crystal  space group  functional  calculated band gap with spin-orbit coupling [eV]
Yb$_{3}$Ge$_{5}$  P-62m  r2SCAN meta-GGA  0.00